We ran HSE06 on a sheet of S7 Se1 Sn3 Ti1 (space group Cm, #8) (thickness 1 layer) and found that its ionisation energy is 7.04 eV.